Calculated properties

PET-MAD-S 1.6 (machine-learned potential) run on C4H7BrAtNS2 in Cc, monoclinic finished: volume per atom = 15.3 Å^3/atom
TM run on Ta2MoS4Se2 in P-6m2, hexagonal finished: calculated band gap = 0.00 eV
r2SCAN run on Zn4InAlO7 in P6_3/mmc, hexagonal, ε = -2.4% along [1-100], all other strain components zero finished: CBM effective mass = 0.27 m₀
HSE06+D3 run on BClBrI in P2_1/m, monoclinic, +0.5% biaxial strain parallel to (010) finished: unit cell dimension a = 6.749 Å, lattice constant b = 7.344 Å, c-axis lattice parameter = 6.785 Å, ρ_calc = 2.842 g/cm3, ⟨d_NN⟩ = 1.867 Å, shortest Cl–X distance (X in the first shell) = 1.728 Å
PBEsol run on In4Ga2AlP7 in R3m, rhombohedral, ε = +1% along [1-100], all other strain components zero finished: m_h* (harmonic average over directions) = 0.183 m₀, total energy per atom referenced to zero strain = 0.865 meV/atom, uniaxial normal stress (compression negative) = 1.265 GPa
PET-MAD-S 1.6+D3(BJ) (machine-learned potential) run on selenium monosulfide in P1, triclinic, +1% biaxial strain parallel to (001) (remark: doubtful: it relaxed to a cell whose proportions differ from the given one's by over 8%) finished: total energy per atom referenced to zero strain = 0.231 meV/atom, direction-averaged in-plane stress σ_ip (positive for tension) = 0.118 GPa
MACE-MPA-0 (machine-learned potential) run on TaNb2W4Mo in R-3m (remark: without LO-TO splitting) finished: highest-frequency Γ mode without LO–TO splitting = 228 cm⁻¹
PET-OMAD-S (machine-learned potential) run on SrZrSb2 in R-3m, rhombohedral finished: softest optical mode frequency at q = 0 (negative if unstable) = 106.9 cm⁻¹
r2SCAN run on Cs2InCrI6 in Fm-3m, cubic (remark: not the ground state) finished: ΔE_f = -1.23 eV atom⁻¹
B3LYP run on BeMgHgSe3 in Cm, monoclinic finished: calculated band gap = 2.49 eV
r2SCAN+SOC run on SrCrF6 in Fm-3m, cubic finished: density of states N(E) averaged over approximately E_F ± 0.2 eV = 0.965 states/eV per atom, largest local spin magnetic moment μ_spin = 1.993 μB, maximum absolute site-resolved orbital moment m_orb = 0.134 μB
HSE06 run on In2Ga2AlSb5 in C2 finished: ΔE_f = -0.24 eV atom⁻¹